r²SCAN linear response run on PbOs2O6 (R-3m) finished: linear-response magnon speed = 150.0 km s⁻¹
r²SCAN linear response run on RbMn2AsS (I4mm), transition: Néel finished: linear-response magnon speed = 41.0 km s⁻¹
r²SCAN linear response run on RbFeTe2 (F222) finished: linear-response magnon speed = 73.2 km s⁻¹
r²SCAN linear response run on RbMn2AsTe (I4mm) finished: linear-response magnon speed = 33.3 km s⁻¹